## MgZnO2 (Pmc21) with W on 12.5% of the Mg sites (2.6×10²¹ cm⁻³), ordered alloy, periodic array of neutral dopants, at the undoped r2SCAN lattice, no spin-orbit coupling
DFT-r2SCAN results
remark: not checked against measurements; the host is distorted throughout the cell
mean energy of the majority-spin W d level in the conduction band relative to the VBM: 4.88 eV
lower edge of the majority-spin W d band in the conduction band relative to the VBM: 4.38 eV
maximum energy of the majority-spin W d-like conduction-band resonance above E_VBM: 6.40 eV
filling of the majority-spin W d level in the conduction band: 0.0 %
fraction on W of the W d level in the majority-spin conduction band: 52 %